DFT results

Calculations on a neutral Ti vacancy (next to 3 N) in Ti5Al2CN2 (R-3m) (40-atom cell, from the pure elements) with HSE (remark: doubtful: it includes the strain energy of another functional's geometry) yield a defect formation energy of 3.33 eV. With HSE, we obtain for a neutral hafnium-on-tantalum antisite in Nb2Ta2HfC5 (C2/m) (30-atom supercell, elemental reference states) (remark: doubtful: it includes the strain energy of another functional's geometry) a defect formation energy of -0.74 eV. With SevenNet-l3i5 (machine-learned potential), we obtain for a neutral vacancy on the gallium sublattice (12-fold site) in Ga5CoU (P4/mmm) (28-atom supercell, elemental reference states) a defect formation energy of 1.54 eV. With GGA-PBEsol, we obtain for a neutral vacancy on the magnesium sublattice (site 1 of 3) in CrVMg6O8 (P4/mmm) (32-atom supercell, elemental reference states) a defect formation energy of 1.17 eV. With PET-OMAD-S (machine-learned potential), we obtain for a neutral vacancy on the lanthanum sublattice (5-fold site) in La2Sb (P4/nmm) (in the lanthanum-rich limit, using a cell of 24 atoms) a defect formation energy of 2.08 eV. Calculations on a neutral oxygen interstitial in NiCo7B8 (Pm) (32-atom supercell, elemental reference states) with GGA-PBEsol yield a defect formation energy of 3.86 eV. Calculations on a neutral Cd vacancy (site 4 of 5) in PbCd5S3Te3 (Cm) (36-atom cell, from the pure elements) with rev-vdW-DF2 (remark: doubtful: it includes the strain energy of another functional's geometry) yield a defect formation energy of 1.82 eV. Calculations on a neutral vacancy on the bismuth sublattice (6-fold site) in Bi4Sc2Ba3 (C2/m) (27-atom supercell, elemental reference states) with r²SCAN yield a defect formation energy of 2.18 eV. With MACE-MPA-0 (machine-learned potential), we obtain for a neutral carbon interstitial in Sn2GaTi6 (P31m) (27-atom supercell, elemental reference states) a defect formation energy of -0.73 eV. Calculations on a neutral vacancy on the iridium sublattice (site 1 of 3) in InIr4Sr2Ge3 (P-4m2) (30-atom supercell, elemental reference states) with r2SCAN+SOC (remark: doubtful: it includes the strain energy of another functional's geometry) yield a defect formation energy of 1.32 eV. Calculations on a neutral vacancy on the fluorine sublattice in GdSF (P4/nmm) (24-atom supercell, elemental reference states) with r²SCAN yield a defect formation energy of 6.07 eV. With OFR2, we obtain for a neutral Cu interstitial in MoZnInF6 (P312) (27-atom cell, from the pure elements) (remark: doubtful: it includes the strain energy of another functional's geometry) a defect formation energy of 2.94 eV. With SevenNet-0 (machine-learned potential), we obtain for a neutral vacancy on the iron sublattice (site 1 of 3) in AlFe3N4 (R3m) (32-atom supercell, elemental reference states) a defect formation energy of 1.39 eV. Calculations on a neutral vacancy on the ruthenium sublattice (4-fold site) in Ru6ScP4 (P-6m2) (33-atom supercell, elemental reference states) with r²SCAN yield a defect formation energy of 1.37 eV. Calculations on a neutral vacancy on the boron sublattice (site 2 of 2) in Al3B2As5 (R3m) (70-atom supercell, elemental reference states) with PET-MAD-S 1.6 (machine-learned potential) (remark: doubtful: the cells may differ in a second way, such as a distortion that only some of them made, so their differences needn't come from the stated change) yield a defect formation energy of 1.04 eV. Calculations on a neutral Sc-on-P antisite in Sc2Rh5P2 (P4/mmm) (36-atom cell, from the pure elements) with GGA-PBEsol yield a defect formation energy of 2.80 eV. Calculations on a neutral vacancy on the antimony sublattice in NiSb2 (Pa-3) (in the nickel-rich limit, using a cell of 24 atoms) with AM05 (remark: doubtful: it includes the strain energy of another functional's geometry) yield a defect formation energy of 2.01 eV. With optPBE-vdW, we obtain for a neutral vacancy on the zinc sublattice (site 1 of 2) in Zn3Pd (I4/mmm) (in the zinc-rich limit, using a cell of 36 atoms) (remark: doubtful: it includes the strain energy of another functional's geometry) a defect formation energy of 0.55 eV. With SevenNet-l3i5+D3(BJ) (machine-learned potential), we obtain for a neutral vacancy on the selenium sublattice (site 7 of 7) in In8Se7S (P3m1) (48-atom supercell, elemental reference states) a defect formation energy of 2.04 eV. Calculations on a neutral Ga vacancy (next to 2 As and 2 P) in Ga4P3As (P2221) (32-atom cell, from the pure elements) with GGA-PBEsol yield a defect formation energy of 3.60 eV. Calculations on neutral interstitial scandium in ScY3Ca4Te8 (R-3m) (32-atom supercell, elemental reference states) with GGA-PBEsol yield a defect formation energy of 2.70 eV. Calculations on a neutral magnesium-on-cobalt antisite (site 3 of 4) in Co8HfMg3 (P3m1) (36-atom supercell, elemental reference states) with SevenNet-0 (machine-learned potential) yield a defect formation energy of 0.70 eV. With HSE, we obtain for a neutral tellurium-on-tin antisite in Sn2Pb2Se3Te (Pmmm) (32-atom supercell, elemental reference states) (remark: doubtful: it includes the strain energy of another functional's geometry) a defect formation energy of 1.71 eV. With GGA-PBEsol, we obtain for a neutral vacancy on the scandium sublattice (12-fold site) in In3PtSc4 (P4/mmm) (32-atom supercell, elemental reference states) (remark: doubtful) a defect formation energy of 1.49 eV.